Simulation summary

r²SCAN predicts that an In atom (bonded to 5 O; 3.60 Å from the defect) at an O vacancy holding two H (charge +2; as one H on metal and a hydroxyl; the missing O was bonded to 1 In and 2 Ga; nearest metals Ga at 1.9 Å, Ga at 2.1 Å, In at 2.3 Å, Zn at 2.9 Å and Zn at 3.1 Å) in amorphous InGaZnO4 (remark: such values missed their lab check, which had only other elements; a learned potential made the glass; includes a lasting rearrangement of the glass) has a C_Q (e²qQ/h) of ¹¹⁵In of -111 MHz and an asymmetry parameter η of the electric field gradient tensor of 0.80.